Computed values

Crystal	Space group	Case	Method	Result
TaCrLaCaO<sub>6</sub>	Pc	-	r²SCAN+U shifted to the HSE06 gap	lowest photon energy with direct absorption coefficient α<sub>dir</sub> ≥ 1 μm⁻¹ 3.05 eV; computed offset of the absorption onset above the band gap 0.13 eV; lowest photon energy with direct absorption coefficient α<sub>dir</sub> ≥ 10 μm⁻¹ 3.32 eV; α<sub>dir</sub>(589 nm) 0.00 per μm; limiting efficiency of a 0.5-micrometre-thick solar cell based on the direct absorption spectrum 4.1 %
CuS<sub>3</sub>Br	Pmna	-	r²SCAN	electron effective mass m<sub>e</sub>* along the c direction 0.61 m₀; conduction-band effective mass along a 0.97 m₀; b-axis electron effective mass 1.4 m₀
CeLaK<sub>2</sub>S<sub>4</sub>	P2/m	-	r²SCAN+rVV10	first-neighbor distance r(Ce–S) 2.88 Å; first-neighbor distance r(La–S) 2.90 Å; first-neighbor distance r(K–S) 3.21 Å
SnP<sub>4</sub>O<sub>11</sub>	Cmce	recoil-free γ-ray resonance absorption by tin-119	r²SCAN	δ<sub>IS</sub> (Sn, rel. to CaSnO<sub>3</sub> or SnO<sub>2</sub>) 4.18 mm/s; Mössbauer quadrupole splitting of tin 0.91 mm/s; V<sub>zz</sub> at the Sn nucleus -11.0 ×10²¹ V/m²; Sn-site field-gradient asymmetry parameter 0.06